When the band of the symmetric Si-C stretch of CH3 bonded to Si (mixed with the motion of the slab's own bonds; symmetric Si-O stretch of O bonded to two Si; one mode per cell) at the reacting site after the step O-H* + SiMe3(NMe2) → O-SiMe2(NMe2)* + CH4 on a-SiO₂ surface at a coverage of 4.1 OH/nm² (simulation cell of 1.5 nm²) is calculated with PBEsol (remark: not checked against measurements; one small patch, and a learned potential made the glass; the product may have lower forms; less sure, as it couples to atoms that were held), the IR intensity per cell with the field normal to the surface is 3.9 km/mol.